DFT results

hexagonal WN in P-6m2, no. 187 was studied in rev-vdW-DF2, where its lowest optical phonon at the zone centre (negative if imaginary) equals 469.2 cm⁻¹.
ordered Mg₀.₆Zn₀.₄O in R-3m, no. 166 was studied in PBE, where its hole mass (harmonic mean over directions) equals 1.191 m_e, its shear modulus (Hill average) equals 85.59 GPa, its Young's modulus (Hill average) equals 216.9 GPa, its elastic constant C11 equals 291.2 GPa and its elastic constant C12 equals 92.83 GPa.
ordered MnS₀.₅Se₀.₅ in P4mm, no. 99 was studied in LDA, where its density of states within about 0.2 eV of the Fermi level equals 0.571 states/eV per atom, its mean Fermi velocity equals 2.817 10⁵ m/s, its spin polarisation near the Fermi level equals 3.95 % and its largest spin moment on one atom equals 1.474 μB.
Within PBEsol, ordered Sr₀.₅Ca₀.₅TiO₃ in I-42m, no. 121 (biaxial ε∥ = +1.6%, (001) plane) is found to have an energy relative to the unstrained cell of 5.275 meV/atom and a mean in-plane stress, positive in tension of 4.842 GPa.
Hg₂CdTe₃ in P3m1, no. 156 was studied in PBE+D3(BJ), where its formation energy equals -0.2 eV/atom.
Within PBE, CsBiZr₂O₆ in P4/mmm, no. 123 (remark: doubtful) is found to have a hole mass (harmonic mean over directions) of 1.950 m_e.
Within r²SCAN, MoCr₂BiO₈ in C2/m, no. 12 is found to have a net magnetic moment of 0.4 μB/atom.
Within PBEsol, Mn₂Ir₃Cu₃ in P-4m2, no. 115 (under 15 GPa) is found to have a net magnetic moment of 0.8 μB/atom.
MnZnTe₂ in R-3m, no. 166 (uniaxial strain ε = +2.4% along [0001]) was studied in PBEsol, where its net magnetic moment equals 0.9 μB/atom.
Within PBEsol, ordered Hf₀.₅Zr₀.₅NbSi₂ in Pmmm, no. 47 (under 9 GPa) is found to have a density of states within about 0.2 eV of the Fermi level of 0.488 states/eV per atom.
Hf5NiSn3 in P63/mcm was studied in PBE, where its volume equals 21 Å³/atom.
Within PET-OMAD-S (machine-learned potential), Fe₇Mo in P-6m2, no. 187 (under 4 GPa) is found to have a volume of 10 Å³/atom.